isolated system of one neutral helium atom and one neutral lead atom, lowest electronic state found, relative to the separate atoms
functional: scalar-relativistic PBE0
remark: not checked against measurements; lacks spin-orbit coupling, which matters here
V(r = 1.2 Å): 12.10 eV
V(r = 1.3 Å): 8.047 eV
V(r = 1.4 Å): 5.381 eV
V(r = 1.5 Å): 3.611 eV
V(r = 1.6 Å): 2.426 eV
V(r = 1.8 Å): 1.087 eV

substitutional N at the O site in amorphous Ga2O3, at an O site originally bonded to Ga at 1.85 Å, Ga at 1.85 Å, Ga at 1.96 Å, Fermi level at the conduction band minimum, against ½N2 and ½O2
functional: DD-PBE0
remark: a learned potential made the glass; not checked against measurements, and a related check on crystals missed; a single hole may be bound too weakly; one site in one model
defect formation energy, q = 0: 5.04 eV

3C-SiC in F-43m, interstitial Ti, charge +4
functional: r²SCAN
diagonal element of the isotropic on-site force-constant matrix of Ti: 43.9 eV/Å²

B at the coincidence interface of Ir(111) with O-terminated α-quartz SiO2(0001), most stable site, one solute atom per 0.83 nm², matched at 13:4 surface cells, rotated by 13.9°, SiO2 strained by -0.4% and -0.4%
functional: r²SCAN
remark: an idealized interface, with no sites tried inside the SiO2; the partner has distorted; a lower, rearranged form isn't counted
smallest B-O spacing around the B solute: 1.36 Å
Bader charge of the B solute: 1.84 e
boron solute atomic volume from Voronoi analysis: 9.6 Å3

pristine RuAl(110), F atom (bonded to Al and Ru of the surface) of reacted MoF6 (split into F5Mo (on Al and Ru) and F (on Al and Ru)), coverage 1.00 per nm²
functional: r2SCAN on r2SCAN+rVV10 geometries
remark: other products may be lower
F Bader charge (ground state): -0.83 e
atoms-in-molecules (AIM) charge on F with the core vacancy present and its charge counted: -0.11 e
adsorbate Bader electron gain in the core-hole state (overstates charge transfer): 0.33

In3AlAs4 in P-43m, substitutional carbon on the arsenic site, an ordered alloy, in the growth that favours it most, with chemical potentials relative to the elements of 0 eV for C and -0.72 eV for As
functional: r2SCAN+rVV10 with HSE06 band edges
remark: not checked against measurements
formation energy in the -1 charge state with the Fermi level at the valence band maximum: 2.76 eV
midgap formation energy: 2.24 eV

perovskite cell of 8 SrTiO3 units with 3 of its strontium atoms replaced by barium, one quasi-random cell, stress-free, space group Cm, pseudocubic axes a ≤ b ≤ c
functional: LDA
remark: not checked against measurements
a-axis lattice constant: 3.888 Å
b: 3.891 Å
lattice constant c: 3.891 Å
formula-unit volume: 58.87 Å3
average M–X–M angle between connected octahedra: 176.3 °

Ru(0001) (clean surface), N atom (bonded to 2 C and Sn; one of 2 alike) of intact adsorbed Sn(NMe2)4, coverage 0.99 per nm²
functional: RPBE ΔSCF on r2SCAN+rVV10 geometries
remark: not checked against measurements; partly dissociated, with a bond stretched by over 18%; at best metastable, as a reacted form is lower
N 1s BE shift vs. N bonded to 2 C and Sn in Sn(NMe2)4(g) (WF of adsorbate-free surface added): -1.17 eV